PBE0-D3(BJ) on r2SCAN+rVV10 geometries run on amorphous SiO2, one CH4 molecule, at one cell's bottleneck, in a ring of 9 Si and 9 O atoms, centred 2.05 Å from the nearest atom of the undisturbed glass, closest contact H to O 1.96 Å (remark: not checked against measurements; a learned potential made the glass) finished: activation energy of permeability (peak of the lowest-barrier path across the glass, gas-phase reference) = 1.48 eV, bottleneck energy of the easiest diffusion path through the glass, relative to the most stable site = 1.88 eV
PBE0-D3(BJ) on r2SCAN+rVV10 geometries run on amorphous hydrogenated carbon (a-C:H) containing 36 at.% hydrogen (C96H54 model), one NO molecule, bottleneck site of one cell, centred 1.29 Å from the nearest atom of the original gas-free glass, encircled by 21 C ring atoms, nearest contact oxygen to hydrogen at 2.07 Å (remark: not checked against measurements; the glass is a bond-switching model; the search can miss sites where the gas takes an electron or reacts) finished: activation energy of permeability (peak of the lowest-barrier path across the glass, gas-phase reference) = 1.06 eV, bottleneck energy of the easiest diffusion path through the glass, relative to the most stable site = 1.37 eV
rev-vdW-DF2 on r2SCAN+rVV10 geometries run on Al2SiO5 with an amorphous structure, one N2 molecule, at the bottleneck of one simulation cell, within a ring of 3 Al, 3 Si and 6 O, centered 1.59 Å from the nearest atom of the unperturbed glass, shortest contact N···O 2.37 Å (remark: not checked against measurements; a learned potential made the glass; bonds of the glass change) finished: activation energy of permeability (peak of the lowest-barrier path across the glass, gas-phase reference) = 2.70 eV, bottleneck energy of the easiest diffusion path through the glass, relative to the most stable site = 3.00 eV
r2SCAN+rVV10 run on hydrogenated amorphous silicon carbon nitride (SiCN:H) with 39 at.% H (model composition Si36N22C28H54), one HCl molecule, passing through a ring of 13 Si, 10 C and 3 N at one cell's bottleneck, centered 1.73 Å from the nearest atom of the glass before gas insertion, closest approach H to H 1.98 Å (remark: not checked against measurements; the glass is a bond-switching model; for the intact gas, which may also react with the glass) finished: activation energy of permeability (peak of the lowest-barrier path across the glass, gas-phase reference) = 0.66 eV, bottleneck energy of the easiest diffusion path through the glass, relative to the most stable site = 1.28 eV, zero-point vibrational energy correction to the permeation barrier height = 0.06 eV
r2SCAN on r2SCAN+rVV10 geometries run on FSG (SiOF) with 7 at.% F (modeled as Si36F8O68), one triplet O2 molecule, in the ring of 9 Si and 9 O atoms forming one cell's bottleneck, centred 1.72 Å from the nearest atom of the undisturbed network, closest approach 2.45 Å (O to F) (remark: not checked against measurements; the glass is a bond-switching model; the search can miss sites where the gas takes an electron or reacts) finished: activation energy of permeability (peak of the lowest-barrier path across the glass, gas-phase reference) = 0.92 eV, bottleneck energy of the easiest diffusion path through the glass, relative to the most stable site = 1.02 eV
PBE0-D3(BJ) on r2SCAN+rVV10 geometries run on Si4O5N2 with an amorphous structure, one CO2 molecule, at the bottleneck of one simulation cell, within a ring of 6 Si, 1 N and 5 O, centered 1.97 Å from the nearest atom of the unperturbed glass, shortest contact C···O 2.43 Å (remark: not checked against measurements; a learned potential made the glass; for the intact gas, which may also react with the glass) finished: activation energy of permeability (peak of the lowest-barrier path across the glass, gas-phase reference) = 1.58 eV, bottleneck energy of the easiest diffusion path through the glass, relative to the most stable site = 2.03 eV
rev-vdW-DF2 on r2SCAN+rVV10 geometries run on organosilicate glass (SiCOH) with one methyl group to three Si (modelled as Si30C10O55H30), one HF molecule, at one cell's bottleneck, in a ring of 10 Si and 10 O atoms, centred 2.62 Å from the nearest atom of the undisturbed glass, closest contact H to H 2.14 Å (remark: not checked against measurements; the glass is a bond-switching model) finished: activation energy of permeability (peak of the lowest-barrier path across the glass, gas-phase reference) = -0.13 eV, bottleneck energy of the easiest diffusion path through the glass, relative to the most stable site = 0.37 eV
PBE0-D3(BJ) on r2SCAN+rVV10 geometries run on Si32P4O74 model of phosphosilicate glass with one phosphorus atom per eight silicon atoms, one He atom, at the bottleneck of one simulation cell, within a ring of 12 Si, 1 P and 13 O, centered 2.22 Å from the nearest atom of the unperturbed glass, shortest contact He···O 2.33 Å (remark: not checked against measurements; the glass is a bond-switching model) finished: activation energy of permeability (peak of the lowest-barrier path across the glass, gas-phase reference) = 0.18 eV, bottleneck energy of the easiest diffusion path through the glass, relative to the most stable site = 0.23 eV
r2SCAN on r2SCAN+rVV10 geometries run on SiCO glass without hydrogen (carbon content 9 at.%, represented by Si42C10O64), one Kr atom, at the bottleneck of one simulation cell, within a ring of 10 Si, 1 C and 9 O, centered 2.31 Å from the nearest atom of the unperturbed glass, shortest contact Kr···O 2.62 Å (remark: not checked against measurements; the glass is a bond-switching model) finished: activation energy of permeability (peak of the lowest-barrier path across the glass, gas-phase reference) = 1.63 eV, bottleneck energy of the easiest diffusion path through the glass, relative to the most stable site = 1.73 eV
r2SCAN+rVV10 run on organosilicate glass (SiCOH) with CH3/Si = 2/3 (Si27C18O45H54 model), one NH3 molecule, at one supercell's bottleneck, with a closest H–H contact of 2.12 Å and its centre 2.18 Å from the nearest atom of the empty host (remark: not checked against measurements; the glass is a bond-switching model) finished: activation energy of permeability (peak of the lowest-barrier path across the glass, gas-phase reference) = -0.19 eV, bottleneck energy of the easiest diffusion path through the glass, relative to the most stable site = 0.16 eV, zero-point vibrational energy correction to the permeation barrier height = 0.06 eV
r2SCAN+rVV10 run on hydrogenated amorphous silicon nitride (a-SiN:H, 20 at.% H, Si44N62H26 supercell), one Ar atom, bottleneck in one glass cell, ring composition 7 Si + 7 N, center-to-nearest-atom distance 1.12 Å in the unperturbed host, shortest contact r(Ar···H) = 2.01 Å (remark: not checked against measurements; the glass is a bond-switching model) finished: activation energy of permeability (peak of the lowest-barrier path across the glass, gas-phase reference) = 5.23 eV, bottleneck energy of the easiest diffusion path through the glass, relative to the most stable site = 4.81 eV, zero-point vibrational energy correction to the permeation barrier height = 0.03 eV
r2SCAN+rVV10 run on amorphous SiOₓ with x = 1.75 (modelled as Si40O70), one H2O molecule, at one cell's bottleneck, in a ring of 11 Si and 9 O atoms, centred 2.03 Å from the nearest atom of the undisturbed glass, closest contact H to O 1.68 Å (remark: not checked against measurements; the glass is a bond-switching model) finished: activation energy of permeability (peak of the lowest-barrier path across the glass, gas-phase reference) = 0.27 eV, bottleneck energy of the easiest diffusion path through the glass, relative to the most stable site = 0.79 eV, zero-point vibrational energy correction to the permeation barrier height = 0.10 eV
PBE0-D3(BJ) on r2SCAN+rVV10 geometries run on a-SiOCN (11 at.% H, Si40O40N18C10H14 supercell), one H2 molecule, passing through a ring of 11 Si, 5 N and 6 O at one cell's bottleneck, centered 1.84 Å from the nearest atom of the glass before gas insertion, closest approach H to H 1.86 Å (remark: not checked against measurements; the glass is a bond-switching model; one of the path's saddles is unconfirmed, so the barrier may be too low) finished: activation energy of permeability (peak of the lowest-barrier path across the glass, gas-phase reference) = -0.05 eV, bottleneck energy of the easiest diffusion path through the glass, relative to the most stable site = 0.10 eV
PBE0-D3(BJ) on r2SCAN+rVV10 geometries run on amorphous SiBCN with 8% H (modelled as Si28B24N54C8H10), one CO molecule, at one cell's bottleneck, in a ring of 4 Si, 4 B, 2 C and 6 N atoms, centred 1.84 Å from the nearest atom of the undisturbed glass, closest contact O to H 1.88 Å (remark: not checked against measurements; the glass is a bond-switching model; for the intact gas, which may also react with the glass) finished: activation energy of permeability (peak of the lowest-barrier path across the glass, gas-phase reference) = 0.84 eV, bottleneck energy of the easiest diffusion path through the glass, relative to the most stable site = 1.28 eV
r2SCAN+rVV10 run on organosilicate glass (SiCOH) with 25% of its bridges as Si-CH2-Si (Si32C16O48H32 model), one H2O molecule, at the bottleneck of one simulation cell, within a ring of 9 Si, 1 C and 8 O, centered 2.16 Å from the nearest atom of the unperturbed glass, shortest contact H···O 1.68 Å (remark: not checked against measurements; the glass is a bond-switching model) finished: activation energy of permeability (peak of the lowest-barrier path across the glass, gas-phase reference) = 0.30 eV, bottleneck energy of the easiest diffusion path through the glass, relative to the most stable site = 0.85 eV, zero-point vibrational energy correction to the permeation barrier height = 0.13 eV
r2SCAN on r2SCAN+rVV10 geometries run on amorphous BN with sp² bonding, one Ar atom (remark: not checked against measurements; the glass is a bond-switching model; in some cells counted from a lower form of the glass, or one of the path's saddles is unconfirmed, so the barrier may be too low) finished: gas permeation barrier, taken as the maximum insertion energy along the easiest path through the glass with respect to the free gas (median of 5 supercells) = 3.70 eV, median diffusion barrier over 5 cells (highest point on the lowest-barrier path through the glass, relative to the lowest-energy site) = 3.71 eV
r2SCAN+rVV10 run on B- and P-doped silica glass with B:P:Si = 3:2:14 (simulated as Si28B6P4O75), one H2 molecule, at the bottleneck window of one cell, a ring made up of 5 Si, 1 B, 1 P and 7 O, centered 2.27 Å from the nearest atom of the guest-free glass, shortest contact r(H···O) = 2.39 Å (remark: not checked against measurements; the glass is a bond-switching model; one of the path's saddles is unconfirmed, so the barrier may be too low) finished: activation energy of permeability (peak of the lowest-barrier path across the glass, gas-phase reference) = 0.17 eV, bottleneck energy of the easiest diffusion path through the glass, relative to the most stable site = 0.30 eV, zero-point vibrational energy correction to the permeation barrier height = 0.11 eV
PBE0-D3(BJ) on r2SCAN+rVV10 geometries run on HfSiO4 with an amorphous structure, one Ne atom, at the bottleneck of one simulation cell, within a ring of 4 Hf, 2 Si and 6 O, centered 1.99 Å from the nearest atom of the unperturbed glass, shortest contact Ne···O 2.41 Å (remark: not checked against measurements; a learned potential made the glass) finished: activation energy of permeability (peak of the lowest-barrier path across the glass, gas-phase reference) = 0.60 eV, bottleneck energy of the easiest diffusion path through the glass, relative to the most stable site = 0.70 eV
r2SCAN on r2SCAN+rVV10 geometries run on amorphous SiOₓ with x = 1.5 (modelled as Si44O66), one H2O molecule, at one cell's bottleneck, in a ring of 10 Si and 9 O atoms, centred 2.52 Å from the nearest atom of the undisturbed glass, closest contact H to O 1.76 Å (remark: not checked against measurements; the glass is a bond-switching model) finished: activation energy of permeability (peak of the lowest-barrier path across the glass, gas-phase reference) = -0.03 eV, bottleneck energy of the easiest diffusion path through the glass, relative to the most stable site = 0.41 eV
r2SCAN on r2SCAN+rVV10 geometries run on InGaZnO4 with an amorphous structure, one H2 molecule (remark: not checked against measurements; a learned potential made the glass; for the intact gas, which may also react with the glass; in some cells a lower path may be missing, or the gas reacts beyond the saddle) finished: gas permeation barrier, taken as the maximum insertion energy along the easiest path through the glass with respect to the free gas (median of 5 supercells) = 1.86 eV
PBE0-D3(BJ) on r2SCAN+rVV10 geometries run on SiO2 glass with six Si atoms per OH group (represented by Si36O75H6), one CH4 molecule, one amorphous cell, at its Si10O10 ring bottleneck, nearest atom 2.37 Å from the center in the gas-free matrix, minimum penetrant–matrix distance H–O 2.02 Å (remark: not checked against measurements; the glass is a bond-switching model) finished: activation energy of permeability (peak of the lowest-barrier path across the glass, gas-phase reference) = 0.79 eV, bottleneck energy of the easiest diffusion path through the glass, relative to the most stable site = 1.16 eV
r2SCAN on r2SCAN+rVV10 geometries run on Ta2O5 with an amorphous structure, one H2O molecule, one amorphous cell, at its Ta6O6 ring bottleneck, nearest atom 2.34 Å from the center in the gas-free matrix, minimum penetrant–matrix distance H–O 1.69 Å (remark: not checked against measurements; a learned potential made the glass; for the intact gas, which may also react with the glass) finished: activation energy of permeability (peak of the lowest-barrier path across the glass, gas-phase reference) = 0.13 eV, bottleneck energy of the easiest diffusion path through the glass, relative to the most stable site = 1.22 eV
r2SCAN on r2SCAN+rVV10 geometries run on amorphous MgSiO3, one H2 molecule, at one cell's bottleneck, in a ring of 1 Mg, 4 Si and 5 O atoms, centred 1.74 Å from the nearest atom of the undisturbed glass, closest contact H to O 2.10 Å (remark: not checked against measurements; a learned potential made the glass) finished: activation energy of permeability (peak of the lowest-barrier path across the glass, gas-phase reference) = 1.42 eV, bottleneck energy of the easiest diffusion path through the glass, relative to the most stable site = 1.45 eV
r2SCAN+rVV10 run on non-crystalline SiC hydrogenated to 42 at.% H (cell formula Si40C44H60), one He atom, bottleneck in one glass cell, ring composition 12 Si + 12 C, center-to-nearest-atom distance 1.6 Å in the unperturbed host, shortest contact r(He···H) = 1.82 Å (remark: not checked against measurements; the glass is a bond-switching model) finished: activation energy of permeability (peak of the lowest-barrier path across the glass, gas-phase reference) = 0.63 eV, bottleneck energy of the easiest diffusion path through the glass, relative to the most stable site = 0.60 eV, zero-point vibrational energy correction to the permeation barrier height = 0.06 eV